Computed values

We ran r2SCAN+rVV10 on Sb₂Se in P4/nmm, No. 129 and found that its volume per atom is 28.3 Å^3/atom.
We ran DFT (PBEsol) on Mg₂CdZn₃O₆ in P3m1, No. 156 (biaxially strained by -1.6% in the (101̄0) plane) and found that its static dielectric constant is 18.8.
We ran DFT (PBEsol) on Rb₃Cl₂Br in P3̄m1, No. 164 (remark: without LO-TO splitting) and found that its highest optical phonon frequency at Γ is 148 cm-1.
When NaSr₂AcTeSe₃ in Pm, No. 6 is calculated with DFT-LDA, the volume per atom is 30.1 Å^3/atom.
We ran PET-OMAD-S (machine-learned potential) on LiLaAg₂ in R3̄m, No. 166 (remark: without LO-TO splitting) and found that its highest optical phonon frequency at Γ is 338 cm-1.
When MoNiCu₂ in P4mm, No. 99 is calculated with r2SCAN meta-GGA, the lowest ω_opt(Γ) (< 0 if imaginary) is 134.4 cm-1.
When MgCdSn₂P₂As₂ in P1, No. 1 (uniaxial strain ∥ [100]: +1.5%) is calculated with r2SCAN meta-GGA, the strain energy Es is 0.939 meV per atom and the uniaxial stress (tension positive) is 0.767 GPa.
We ran PET-OMat-S (machine-learned potential) on ZrTiFe2 in P4/mmm and found that its stiffness matrix element C44 is 58.15 GPa, its Poisson's ratio (Hill) is 0.303, its longitudinal wave velocity of the polycrystalline aggregate is 5.971 km s⁻¹, its transverse acoustic velocity vT in polycrystalline form is 3.176 km s⁻¹ and its ΘD (elastic) is 434.4 K.